r2SCAN predicts that the Al-terminated θ-CuAl2(110) / 4 atomic planes of bcc Ta(110) / Al-terminated θ-CuAl2(110) junction (listed from the bottom up, matched at 4:10:4 surface cells, strained by up to 1.8%, each crystal's close-packed rows turned from the last one's by 3° then 3°) (remark: an idealized interface; a layer is distorted or partly rebuilt; a lower structure may exist) has an interlayer spacing (between the Ta and the upper CuAl2) of 1.86 Å, a minimum Ta-Al distance between the Ta layer and the top CuAl2 layer of 2.59 Å and a minimum Ta-Cu distance between the Ta layer and the top CuAl2 layer of 2.79 Å.

rev-vdW-DF2 predicts that *CH3CH(CH3)O → *CH3C(CH3)O + *H over Cu(111) (remark: this method missed its lab check) has a reaction barrier measured from the adsorbed reactant of 1.13 eV.

ωB97M-V//ωB97X-D3(BJ) gives gaseous Ru(allyl) (name: (allyl)ruthenium) (remark: not checked against measurements; spin-contaminated; lacks the spin-orbit correction) a vertical electron affinity EA_v of 0.27 eV.

RPBE on rescaled r2SCAN geometries predicts that a freestanding 0.84-nm-thick (001)-oriented thin film of NiSi in Pnma (12 atomic layers thick, terminated on each side by Si 0.59 Å above the next Ni plane before relaxation, ordered top-side Cl adsorption at 5.9×10¹⁴ atoms/cm²) has a Fermi-level DOS normalized per conductor atom of 0.435 states/(eV atom).

r2SCAN-D4//ωB97X-D3(BJ) predicts that the gas-phase dissociation V(OMe)3 → V(OMe)2 + OCH3 (remark: not checked against measurements) has a D_0 of 3.42 eV.

G0W0@r2SCAN + r2SCAN relaxation energies gives a phosphorus atom occupying an aluminum lattice site (P_Al) in α-Al2O3 (remark: the host's gap may be too narrow; not converged with the cell's size; not checked against measurements) a (2+/0) thermodynamic transition level above the valence band edge of 5.47 eV, a (0/-) thermodynamic transition level above the valence band edge of 7.13 eV and a (-/2-) thermodynamic transition level above the valence band edge of 6.98 eV.

PBEsol predicts that random substitution of carbon by sulfur in WC in P-6m2 (6% of C sites, equivalent to 2.9 per 100 total lattice sites) has a N(EF) of 0.11 states/(eV atom).

optB88-vdW//rev-vdW-DF2 predicts that dmbd adsorbed on Ru(10-15) (dmbd: 2,3-dimethylbutadiene) (remark: the same calculation in rev-vdW-DF2 missed its lab check) has a chemisorption or physisorption energy (negative if bound) of -3.10 eV and a formation energy (reference species: CH4(g), H2(g)) of 2.65 eV.

RPBE ΔSCF on r2SCAN+rVV10 geometries gives a C atom (bonded to H and 2 C, and to Mo of the surface; C-C 1.44 to 1.46 Å, C-surface Mo 2.20 Å; one of 3 alike) of intact adsorbed PhSH on bare Mo(110) surface (0.89 nm⁻² coverage) (remark: not checked against measurements; at best metastable, as a reacted form is lower) a core-level C 1s binding-energy shift (relative to C bonded to H and 2 C in gaseous PhSH, 1.39 and 1.39 Å from its heavy neighbours, after adding the adsorbate-free surface's work function) of -1.73 eV.

r2SCAN with semicore states predicts that a Zn atom (bonded to 4 O at 1.89 to 2.09 Å) in amorphous multicomponent oxide with In, Ga and Zn cations in a mole ratio of 4:1:1 (pristine, quenched model 4) (remark: such values missed their lab check; a learned potential made the glass; the sign means little, as η is near 1) has a ⁶⁷Zn quadrupolar coupling constant C_Q of -23.7 MHz.

r2SCAN ΔSCF gives a magnesium atom occupying a zinc lattice site (Mg_Zn) in wurtzite ZnO in P6_3mc (charge 0, atom: O with 1 Mg at 1.95 Å and 3 Zn at 1.97 to 1.98 Å, 2.0 Å from the defect) (remark: such values missed their lab check) an O 1s binding energy shift with respect to the pristine bulk of -0.07 eV, an O 1s BE shift due to initial-state effects, relative to the perfect lattice of -0.26 eV and a final-state term of the O 1s CLS (referenced to the defect-free bulk) of 0.19 eV.

PBEsol (partly with r2SCAN force constants) + T-matrix and Boltzmann transport predicts that an iron atom occupying a silicon lattice site (Fe_Si) in beta-Si3N4 (orientation-averaged, defect charge -2, spin moment 4 μB, neglecting scattering by free electrons and holes) (remark: the same calculation in r2SCAN missed its lab check on dopants that give free carriers; the defect's scattering is probably a little low; leaves out scattering by the defect's spin or reorientation; may not be converged in the phonon mesh; this method makes the pure crystal's conductivity far too high; sensitive to a small gap between the defect's levels) has a lattice heat conductivity for 1 × 10¹⁷ defects per cubic centimetre at 300 K of 162 W/(m·K), a phonon thermal conductivity at 300 K and a defect density of 1 × 10¹⁸ cm⁻³ of 157 W/(m·K), a phononic thermal conductivity at 300 K with 1 × 10¹⁹ defects per cubic centimetre of 123 W/(m·K) and a 300 K lattice thermal conductivity at a defect density of 1E20 cm-3 of 58.5 W/(m·K).

r2SCAN predicts that wurtzite Al0.75Sc0.25N doped with 4.17% B on the cation sites (zero external stress, single Al34Sc12B2N48 SQS cell, concerted ferroelectric switching via layered hexagonal geometry) (remark: not checked against measurements) has a switching barrier Eb of 136.7 meV per formula unit and an energy offset of the reversed-polarization state from the starting state, without dopant migration of -1.5 meV per formula unit.

optB88-vdW//rev-vdW-DF2 predicts that the reaction CH3CH* → CH2CH* + H* on Al/Rh-terminated RhAl(110) (remark: the same calculation in rev-vdW-DF2 missed its lab check) has a reaction barrier measured from the adsorbed reactant of 0.57 eV.

ωB97X-D3(BJ) gives gaseous Ni(CO)2(CNMe)⁺ (doublet, cation of: dicarbonyl(methyl isocyanide)nickel) a ZPVE of 1.719 eV.

PBEsol + defect scattering theory gives Al2Lu in Fd-3m (remark: not checked against measurements) a Δρ0 per at.% excess Al, Al_Lu antisite-compensated, dilute limit of 21.7 uOhm cm and a Δρ0 per at.% excess Lu, Lu_Al antisite-compensated, dilute limit of 36.8 uOhm cm.

r2SCAN+rVV10 predicts that a polar o-phase (Pca21) Hf0.5Zr0.5O2 (111) layer between two grounded Rh (111) contacts (6 cation planes thick, ordered alloy, fcc Rh strained to fit the film, abrupt single-domain model, polarization counted from cubic fluorite, polarized from bottom to top, with one O vacancy just under cation plane 3 from the bottom (by its place in the cubic fluorite), on a site that is fourfold in the bulk, one per 45 Å², neutral cell, planes counted from the interface that the polarization points away from) (remark: not checked against measurements) has a polar cation–anion off-centring along the film normal in cation layer 1 of 0.10 Å, a polar cation–anion off-centring along the film normal in cation layer 2 of 0.13 Å, a polar cation–anion off-centring along the film normal in cation layer 3 of 0.21 Å, a polar cation–anion off-centring along the film normal in cation layer 4 of 0.20 Å, a polar cation–anion off-centring along the film normal in cation layer 5 of 0.20 Å and a polar cation–anion off-centring along the film normal in cation layer 6 of 0.27 Å.

r2SCAN ΔSCF gives a fluorine atom occupying a carbon lattice site (F_C) in 4H-SiC (4H polytype, charge +1, on the C site with 4 Si at 1.89 Å, atom: Si with 1 F at 1.80 Å and 3 C at 1.82 to 1.86 Å, 1.8 Å from the defect) (remark: such values missed their lab check; the frozen core may make Si's shifts 10 to 20% too large) a ΔEB(Si 2p) relative to the same site in the perfect lattice of 1.46 eV, a Si 2p BE shift referenced to the mean over Si sites in the pristine host of 1.47 eV, a Si 2p initial-state CLS vs. the equivalent site in defect-free bulk of 1.46 eV and a final-state relaxation contribution to the Si 2p BE shift from the perfect-lattice value at the same site of 0.00 eV.

r2SCAN predicts that an In atom (bonded to 5 O; 3.83 Å from the defect) at interstitial H (charge +1; as a hydroxyl; nearest metals In at 2.5 Å, In at 2.7 Å, In at 2.8 Å, Zn at 2.8 Å and In at 2.9 Å) in amorphous In-Ga-Zn oxide (In:Ga:Zn = 2:1:2) (remark: not checked against measurements; a learned potential made the glass; includes a lasting rearrangement of the glass; without the cell's charged background, about 0.2 eV higher per unit of positive charge; with the core hole its sign may differ) has an In 1s XPS binding energy shift (initial-state approximation) referenced to the mean of all In sites in the defect-free film of -0.22 eV and an initial-state ΔBE(In 1s) vs. the same atom without the defect of 0.04 eV.

rev-vdW-DF2 predicts that C2H2 adsorbed on the Al-terminated Al3Ti(110) surface has a shortest C–Al bond length between adsorbate and surface of 2.03 Å, a shortest C–Ti bond length between adsorbate and surface of 2.19 Å, a carbon–hydrogen bond length in the adsorbate of 1.10 Å and an intramolecular C–C bond length of the adsorbed species of 1.48 Å.

LAK on r2SCAN geometries gives an O atom (bonded to 3 In and 1 Zn; 3.26 Å from the defect) at interstitial H (charge -1; as a hydroxyl; nearest metals Ga at 2.4 Å, Zn at 2.6 Å, Ga at 2.6 Å, In at 2.7 Å and In at 2.9 Å) in non-crystalline InGaZnO4 formed by cooling at 3 kelvin per picosecond (remark: such values missed their lab check; a learned potential made the glass; metals trap two of the electrons, and in HSE06 such forms are almost never as stable as charge +1; includes a lasting rearrangement of the glass) an oxygen-17 quadrupolar coupling C_Q of -1.71 MHz.

PBEsol ΔSCF on r2SCAN geometries predicts that an N atom (bonded to 6 Ti at 2.08 to 2.15 Å; 3.0 Å from the defect's centre; 1.1 Å into the electrode from the electrode's outer plane that the polarization points away from) at an O vacancy (1.3 Å outside the electrode's outer plane that the polarization points away from) in a stack of TiN(111)/orthorhombic Hf0.5Zr0.5O2/TiN(111) stack with 5.6 additional O atoms per nm² (remark: atoms' shifts narrowly missed their lab check; one small model of the interface; the oxide has a head-to-head domain wall) has a N 1s BE (vs. EF, calibrated to one measured line) of 397.70 eV, a N 1s core-level shift (CLS) referenced to the mean binding energy within the electrode in the absence of the defect of 0.46 eV, a nitrogen 1s chemical shift excluding final-state screening, referred to the average photoemission line inside the electrode when the defect is not present of 0.34 eV and a final-state contribution to the N 1s core-level shift relative to the mean line inside the electrode without the defect of 0.12 eV.

transition-state theory on rev-vdW-DF2//r2SCAN+rVV10 predicts that the reaction O-H* + Mo(PhEt)2 → O-Mo(PhEt)(PhEt·H)* (Mo(PhEt)2 = bis(ethylbenzene)molybdenum) at a full inhibitor layer of trimethoxy(propyl)silane (bound by Si(nPr)(OMe)3 + H* → SiC5H13O2* + CH4O; 2.8 per nm²) on a-SiO2 with an OH site density of 4.1 sites/nm² (1.45 nm² supercell, gas pressure 10 Pa) (remark: not checked against measurements; an unconfirmed saddle; one patch of a glass that a learned potential made; the slab has a lower form; with estimated vibrations) has a log10 of the first-order rate constant for reaction of the adsorbed species, in s⁻¹, at 250 °C of -27.8.

r2SCAN+rVV10 gives monolayer WS2 supported by a polar CuBiP2S6 monolayer (commensurate 2×2/1×1 heterobilayer, strain applied to the polar layer, whose dipole points at WS2 on its Cu side) (remark: not checked against measurements) an interlayer E_bind of 17.21 meV/Å^2, an interlayer spacing d (between the facing atomic planes) of 3.280 Å, an electrostatic potential offset of the upper vacuum from the lower vacuum of 0.250 V and an electron transfer to WS2 from the polar layer of 1.28 ×10¹² cm⁻².

rev-vdW-DF2 predicts that the surface reaction CH3CC(ads) + O(ads) → CH2CC(ads) + OH(ads) on Co(0001) (remark: this method missed its lab check) has a ΔE‡ from the separately adsorbed reactants of 1.37 eV.

r2SCAN+rVV10 predicts that an orthorhombic (Pca2_1) ZrO2(001) ferroelectric capacitor with Ru(0001) electrodes at zero bias (abrupt-interface single-domain slab with 8 cation planes, film lattice imposed in plane on hcp Ru, zero of polarization at cubic fluorite) (remark: not checked against measurements) has a principal strain ε_min of the electrode constrained to the film lattice (negative if compressive) of -5.5 % and an electrode ε1 (higher principal value, matched to film, tensile +) of 3.2 %.

RPBE on r2SCAN+rVV10 geometries gives one Ni atom on free-standing monolayer 1H-WSe2 with one Se vacancy in the upper face (remark: not checked against measurements; the path crosses beside the opening) a penetration barrier from above, relative to the landing site of 3.13 eV and an Ea for penetration of the sheet from below, from the landing site of 1.47 eV.

HSE06 ΔSCF on r2SCAN geometries gives an O atom (neighbours Ga at 1.84 Å (which has 4 O), Zn at 2.03 Å (4 O), In at 2.22 Å (5 O), Zn at 2.25 Å (4 O); 3.79 Å from the defect) at an O vacancy holding one H (charge -1; as H on metal; the missing O was bonded to 2 In and 2 Zn; nearest metals Zn at 1.6 Å, In at 1.9 Å, Zn at 2.3 Å, In at 2.8 Å and Zn at 3.5 Å) in amorphous multicomponent oxide with In, Ga and Zn cations in a mole ratio of 1:1:2 (remark: not checked against measurements; a learned potential made the glass; metals trap two of the electrons, and in HSE06 such forms are almost never as stable as charge +1; without the cell's charged background, about 0.2 eV higher per unit of positive charge) an O 1s XPS binding energy shift vs. the mean over O atoms in the defect-free film of 0.40 eV.

PBE0-D3(BJ)//ωB97X-D3(BJ) gives the removal of one fluorine atom from an isolated SnF4(CO) molecule to leave SnF3(CO) (remark: not checked against measurements) a D_0 of 4.50 eV.

optB86b-vdW gives a 4-layer stack of H-MoTe2 in AbA BcB CaC AbA stacking (stacking notation starts at the bottom, capitals mark anions) (remark: not checked against measurements) a fixed lattice constant (a = a_monolayer) of 3.518 Å, a per-interface interlayer cohesive energy of 24.89 meV/Å^2, a Δφ (electrostatic potential in vacuum, above minus below) of -170.9 mV and an out-of-plane dipole moment per unit area P_2D (positive upward) of -1.513 pC/m.

rev-vdW-DF2//r2SCAN+rVV10 gives the reaction Si2H6 → SiH2(SiH3)* + H* (opening one of the surface's Si-Si bonds) on Si(110), with one H on each top Si atom (1.25 nm² cell) (remark: not checked against measurements) an E(adsorbed products) − E(separated reactants) of 0.78 eV.

r2SCAN + T-matrix and Boltzmann transport predicts that a silver atom occupying a gallium lattice site (Ag_Ga) in zinc-blende GaAs in F-43m ([defect] = 1×10²⁰ cm⁻³, q = -2, ignoring scattering from mobile carriers) (remark: this method missed its lab check on dopants that give free carriers; the defect's scattering is probably a little low) has a lattice thermal conductivity at 300 K with defect scattering from force-constant changes only of 26.4 W/(m·K).